DFT results

Mn2Ga2Se5 (P-3m1, no. 164) by BEEF-vdW (remark: not the ground state) => electronic density of states near the Fermi level (within about 0.2 eV) 0.174 states/eV per atom, largest single-site spin moment (m_max) 4.342 μB
La4PSbAs2 (Cmmm, no. 65), (001)-plane biaxial strain: -1.5% by GGA-PBEsol => electronic density of states near the Fermi level (within about 0.2 eV) 0.135 states/eV per atom, strain energy E_s 5.567 meV atom⁻¹, average in-plane stress (tensile positive) -2.047 GPa
Mg2Pt2ZnIn (P-4m2) by HSE06 hybrid DFT => electronic density of states near the Fermi level (within about 0.2 eV) 0.329 states/eV per atom
A15 Cr3Ir, under 10 GPa by r2SCAN meta-GGA => electronic density of states near the Fermi level (within about 0.2 eV) 1.368 states/eV per atom